[r²SCAN+rVV10] mono-H-terminated Si(100)-(2×1) (one H bonded to each dimer atom), etch step Cl2(g) → Cl (held as an anion, near the surface but with no covalent bond to it) + Cl (on a further Si and a further Si), with the surface's Si-Si parted (the first reaction of Cl2 near the Si-Si back bond of (*Si)2SiCl2; once the site has reacted with 1 HCl), 1.18 nm² supercell: Cl-Cl distance at the transition state (a bond that the reaction breaks) = 2.23 Å, lower bound on the transition state's imaginary frequency = 110 cm-1